HfO2(-111) (monoclinic, hydroxylated, 2.3 terminal OH + 2.3 bridging OH + 2.3 H2O per nm²), N atom (in C4H13N2Si; bonded to 2 C and Si) of the adsorbed product of the step O-H* + SiH(NMe2)3 → O-SiH(NMe2)2* + HNMe2, coverage = 0.76/nm2 by r2SCAN ΔSCF on r2SCAN+rVV10 geometries (remark: not checked against measurements; the product may have lower forms) -> ΔE_B(N 1s) relative to gas-phase 3DMAS (N bound to 2 C and Si) -0.23 eV, initial-state N 1s CLS (ref.: N bonded to 2 C and Si in gas-phase TDMAS, SiH(NMe2)3) 0.61 eV, screening contribution to the N 1s binding-energy shift relative to N bonded to 2 C and Si in tris(dimethylamino)silane vapour -0.84 eV